DFT results

amorphous multicomponent oxide with In, Ga and Zn cations in a mole ratio of 1:3:2, O atom (bonded to 2 In, 1 Ga and 1 Zn; 2.91 Å from the defect) at an O vacancy with one H 2.1 Å away (charge -1; as H on metal; the missing O was bonded to 1 In, 1 Ga and 1 Zn; the metals nearest to the vacant site are Zn at 1.5 Å, Ga at 1.6 Å, In at 2.4 Å, Ga at 3.1 Å and Zn at 3.3 Å) | DFT (r2SCAN) (remark: not checked against measurements; a learned potential made the glass; the structure isn't a minimum in HSE06; metals trap two of the electrons, and in HSE06 such forms are almost never as stable as charge +1; without the cell's charged background, about 0.2 eV higher per unit of positive charge; with the core hole its sign may differ) | initial-state chemical shift of the O 1s binding energy from its mean in the defect-free film: 0.23 eV | O 1s BE shift (initial state only, same atom, defective minus pristine): 0.10 eV
amorphous In-Ga-Zn oxide (In:Ga:Zn = 4:2:3), In atom (bonded to 5 O; to 6 O without the defect; 2.41 Å from the defect) at an O vacancy (charge 0; the missing O was bonded to 2 In and 2 Zn; nearest metals Zn at 1.8 Å, In at 1.9 Å, Zn at 2.1 Å, In at 2.4 Å and Ga at 3.4 Å) | DFT (r2SCAN) (remark: such values missed their lab check, which had only other elements; a learned potential made the glass) | quadrupole coupling constant C_Q of ¹¹⁵In: 279 MHz | electric field gradient asymmetry parameter: 0.77